* titanite-type CaSi2O5: BLYP theoretical smallest direct gap 5.469 eV
* orthorhombic CIP (No. 59): r2SCAN+D3(BJ) theoretical smallest direct gap 3.114 eV
* triclinic C20Cl14N4 (No. 2), at 3 GPa: HSE06+D3(BJ) theoretical smallest direct gap 1.963 eV, hole mass (harmonic mean over directions) 3.092 m_e
* monoclinic C4H3BrN2 (No. 14): HLE17 theoretical smallest direct gap 3.830 eV
* tetragonal CuRb2Br7 (No. 139): M06-SX theoretical smallest direct gap 1.667 eV
* MgHgZn2Te4 (R3m): DFT-HSE06 theoretical smallest direct gap 1.323 eV, hole mass (harmonic mean over directions) 0.238 m_e
* CaCdC2O6 (R-3): evGW0@r2SCAN theoretical smallest direct gap 7.525 eV
* K2Ga2As3 (P21/c), +2.25% uniaxial strain along [100], other dimensions held: DFT-HSE06 theoretical smallest direct gap 1.710 eV, hole mass (harmonic mean over directions) 0.383 m_e, energy relative to the unstrained cell 2.909 meV/atom, uniaxial stress, positive in tension 1.530 GPa